alpha-Fe2O3 [R-3c], (01-12) surface, ending in O over Fe by r2SCAN+U => moment within spheres of topmost atoms (Fe) 3.73 μB
cubic BAs [F-43m], Be on B's site next to a vacancy of B by DFT (r2SCAN) => binding energy (positive if they attract) (Be_B(-1) + v_B(0) → Be_B–v_B(-1)) 0.22 eV, binding energy (positive if they attract) (Be_B(-1) + v_B(-1) → Be_B–v_B(-2)) -0.14 eV, binding energy (positive if they attract) (Be_B(-1) + v_B(-2) → Be_B–v_B(-3)) -0.53 eV
dicalcium aluminosilicate [P21], (10-1) face, terminated by O over AlO, from the bulk band edges by hybrid DFT (HSE06) => electron affinity 1.61 eV
WO(P2O7) [C2/m], Cu_i center by r2SCAN+rVV10 with HSE06 band edges (remark: further charges may be stable) => unpaired electrons (charge +2) 1, unpaired electrons (charge +1) 0.00, unpaired electrons (charge 0) 1
Ba2TiS4 [Pnma], Cl on S's site, site 4c at 0.02 0.25 0.91, in the growth that favours it most by r2SCAN+rVV10 with HSE06 band edges (remark: further charges may be stable) => formation energy with Fermi level at valence band top (charge +1) -0.90 eV, formation energy with Fermi level at valence band top (charge 0) 1.35 eV
wurtzite beryllium telluride, Te_i center, under the most favorable growth conditions for the defect by r2SCAN with HSE06 band edges => formation energy with Fermi level in mid gap 4.24 eV
C10H12MnN2O6 [C2/c], (100) face, terminated by a half layer of H over H, from the bulk band edges by hybrid DFT (HSE06) => electron affinity 0.39 eV
Ti(SeO3)2 [R3] by r2SCAN+rVV10 => nearest neighbours (Se–O) 1.70 Å, nearest neighbours (Ti–O) 1.95 Å